Simulation summary

| Compound | Symmetry | Theory | Remark | Formation energy per atom [eV/atom] | experiment |
|---|---|---|---|---|---|
| Cu7Tl | Fm-3m | r²SCAN+SOC | - | 0.2 | - |
| orthorhombic In2Sb2Se3Te3 | Imm2 | PBEsol | doubtful: it relaxed to a cell whose proportions differ from the given one's by over 8% | -0.1 | - |
| B1 cadmium oxide | - | RPA@r²SCAN | - | -1.2 | formation enthalpy -62.35 kcal/mol (298 K) |
| YRuO3 | Pnma | WC | doubtful: it includes the strain energy of another functional's geometry | -2.4 | - |
| C34H54S2 | P-1 | LDA | doubtful: it includes the strain energy of another functional's geometry | -0.2 | - |
| hexagonal Ta-Ru-Al compound Ta2RuAl3 | P63/mmc | MACE-MPA-0 (machine-learned potential) | - | -0.4 | - |
| rhombohedral potassium copper phosphide (K5CuP2) | R-3m | PBEsol | - | -0.3 | - |
| trigonal Sn3PtS3Se5 | P3m1 | HSE06 | doubtful: it includes the strain energy of another functional's geometry | -0.4 | - |
| orthorhombic cadmium metaborate | Cccm | r²SCAN-L | doubtful: it includes the strain energy of another functional's geometry | -2.0 | - |
| orthorhombic Ga2AlSb2P | Imm2 | r²SCAN+D4 | - | -0.3 | - |
| Zn2Al2S2Se3 | P-3m1 | LDA | doubtful: it includes the strain energy of another functional's geometry | -0.8 | - |
| orthorhombic niobium hafnium tantalum silicide (NbHf2TaSi4) | Pmmm | PBEsol | - | -0.4 | - |
| Lu6TaO12 | R-3 | PBEsol | - | -3.4 | - |
| rhombohedral CaCu3SiGe3O12 | R-3 | MS1 | doubtful: it includes the strain energy of another functional's geometry | -1.7 | - |
| rhombohedral cadmium zinc sulfide (Cd2Zn5S7) | R3m | HSE06 | doubtful: it includes the strain energy of another functional's geometry | -0.9 | - |
| Al3NiPt | P3m1 | MS0 | - | -0.9 | - |
| tetragonal Pb3Cd3S2Te4 | P4mm | r²SCAN | - | -0.5 | - |
| monoclinic ordered W0.4Mo0.6 | C2/m | MACE-MPA-0 (machine-learned potential) | - | 0.0 | - |
| monoclinic Ta6CoC3S6 | C2/m | LDA | doubtful: it includes the strain energy of another functional's geometry | -1.0 | - |
| tetragonal LaGeBi2 | P4/mmm | r²SCAN | - | -0.5 | - |
| rhombohedral indium gallium aluminum phosphide (InGaAl2P4) | R3m | rSCAN | - | -0.6 | - |
| tetragonal platinum cobalt germanide (Pt4Co4Ge) | I4/mmm | SevenNet-0 (machine-learned potential) | - | -0.1 | - |
| trigonal TaSi4C5 | P3m1 | r²SCAN | - | -0.2 | - |
| monoclinic strontium ruthenium oxide (Sr3RuO6) | C2/m | GAM | doubtful: it includes the strain energy of another functional's geometry | -1.7 | - |